- MgGeN₂ (R3̄m), O replacing N (O_N), 1 in 14: SevenNet-l3i5 (machine-learned potential) substitution energy E_sub -2.46 eV
- Ti₆CN₅ (P2/m), Cr replacing Ti (Cr_Ti) (site 2 of 4), 1 in 12: PBE substitution energy E_sub 2.76 eV
- delafossite InCuO₂ (R3̄m), Cd replacing Cu (Cd_Cu), 1 in 7: PBE substitution energy E_sub 0.06 eV
- In₄Sb₃As (P4̄3m), Pb replacing In (Pb_In), 1 in 16: PBE+rVV10L (remark: doubtful: it includes the strain energy of another functional's geometry) substitution energy E_sub 0.72 eV
- fcc Al, substitutional Cd atom (Cd_Al), 1 in 27: LDA (remark: doubtful: it includes the strain energy of another functional's geometry) substitution energy E_sub 0.44 eV
- TiVSi₂ (Cmmm), Mn replacing vanadium (Mn_V), 1 in 8: PBEsol substitution energy E_sub 0.35 eV
- cubic Laves phase Zn₂Mg, Sc replacing Mg (Sc_Mg), 1 in 8: SCAN (remark: doubtful: it includes the strain energy of another functional's geometry) substitution energy E_sub -0.86 eV
- fluorite-type CoSi2 (Fm-3m), Bi substituting for Si, 1 in 16: revPBE (remark: doubtful: it includes the strain energy of another functional's geometry) substitution energy E_sub 3.17 eV
- alpha-SrSi₂, Ba replacing Sr (Ba_Sr), 1 in 16: PBEsol substitution energy E_sub 0.02 eV
- A15 AlMo₃, Hg replacing Al (Hg_Al), 1 in 8: PBEsol substitution energy E_sub 2.30 eV
- GaS (R3̄m), As replacing S (As_S), under +2.4% of biaxial strain in the (0001) plane, 1 in 32: r2SCAN+D4 substitution energy E_sub 1.72 eV
- TaNb2N3 (P-6m2), W substituting for Ta, 1 in 4: PET-OMat-S (machine-learned potential) substitution energy E_sub 1.59 eV
- FeLiP (P4/nmm), Ni replacing Fe (Ni_Fe), 1 in 8: revTPSS (remark: doubtful: it includes the strain energy of another functional's geometry) substitution energy E_sub -0.41 eV
- InGaAl2N4 (I-4), Sn substituting for Al (site 2 of 2), 1 in 8: PBE+D3(BJ) (remark: doubtful: it includes the strain energy of another functional's geometry) substitution energy E_sub 4.63 eV
- NbTaC₂ (P6̄m2), W replacing Ta (W_Ta), 1 in 8: PW91 (remark: doubtful: it includes the strain energy of another functional's geometry) substitution energy E_sub 1.21 eV
- Ta5NbC6 (P2/m), Ti substituting for Ta (site 3 of 3), 1 in 10: PET-OMAD-S (machine-learned potential) substitution energy E_sub -0.87 eV
- BaNiSe2 (R-3m), As substituting for Se, 1 in 16: PET-OMat-S (machine-learned potential) substitution energy E_sub 0.94 eV
- TiMoSSe3 (P3m1), P substituting for Se (site 1 of 3), 1 in 12: PET-OMAD-S (machine-learned potential) (remark: doubtful: it includes the strain energy of another functional's geometry) substitution energy E_sub 1.59 eV
- GaInP₂ (Pm), C replacing P (C_P) (site 4 of 6), 1 in 12: PBEsol substitution energy E_sub 2.79 eV
- SnSi₄Ge₅ (I4̄), Ga replacing Si (Ga_Si), 1 in 12: PBEsol (remark: doubtful: it includes the strain energy of another functional's geometry) substitution energy E_sub 0.20 eV
- Ge₃Si₇ (Cm), Ga replacing Si (Ga_Si) (site 6 of 7), 1 in 21: PW91 (remark: doubtful: it includes the strain energy of another functional's geometry) substitution energy E_sub 0.38 eV
- β-Si3N4 (P63/m), B substituting for Si, 1 in 12: PBEsol substitution energy E_sub 2.58 eV
- Ga₂AlP₂As (Imm2), O replacing P (O_P) (next to 2 Al and 2 Ga), 1 in 10: MACE-MPA-0 (machine-learned potential) substitution energy E_sub -1.95 eV
- Pt₃Mg₂O₈ (R3̄m), In replacing Mg (In_Mg), 1 in 4: PBEsol substitution energy E_sub 3.10 eV
- Ga₂InSb₃ (P3m1), Te replacing Sb (Te_Sb) (next to 3 Ga and 1 In), 1 in 12: PET-MAD-S 1.6 (machine-learned potential) substitution energy E_sub -0.05 eV
- ZrHfSi₂O₈ (I4̄m2), Bi replacing Si (Bi_Si) (site 1 of 2), 1 in 6: PBE (remark: doubtful) substitution energy E_sub 8.83 eV
- NiCoGeSi₃ (R3m), Al replacing Ni (Al_Ni), 1 in 4: PET-OMat-S (machine-learned potential) substitution energy E_sub 2.58 eV
- A15 GaNb₃ (Pm3̄n), Pb replacing Ga (Pb_Ga), 1 in 8: rev-vdW-DF2 (remark: doubtful: it includes the strain energy of another functional's geometry) substitution energy E_sub 1.69 eV
- AuPd (R3̄m), Ni replacing Pd (Ni_Pd), under +1% of biaxial strain in the (0001) plane ({111} on the underlying cubic axes), 1 in 16: PBEsol substitution energy E_sub 0.53 eV
- AlGaSc₂O₆ (R3), Sn replacing Al (Sn_Al), 1 in 4: PBE (remark: doubtful: it includes the strain energy of another functional's geometry) substitution energy E_sub 6.07 eV
- HgCdSTe (R3m), Ag replacing Cd (Ag_Cd), 1 in 7: PBEsol substitution energy E_sub 1.09 eV
- ZnMgGeO₄ (Imma), Au replacing Zn (Au_Zn), 1 in 4: r2SCAN substitution energy E_sub 5.33 eV